Calculated properties

Fe3Al2Ge (C2/m), transition: Néel / r2SCAN meta-GGA / energy cost of spin disorder: 97 meV per spin / retention of local moment size upon spin disordering: 90 % / pressure change ΔP induced by magnetic disorder: -2.0 GPa
Zr2Fe3Ir (R-3m), transition: Curie / r2SCAN meta-GGA / energy cost of spin disorder: 166 meV per spin / retention of local moment size upon spin disordering: 97 % / pressure change ΔP induced by magnetic disorder: -1.2 GPa
La2MnSb4 (P-4m2), transition: Curie / r2SCAN meta-GGA / energy cost of spin disorder: 14 meV per spin / retention of local moment size upon spin disordering: 99 % / pressure change ΔP induced by magnetic disorder: 0.0 GPa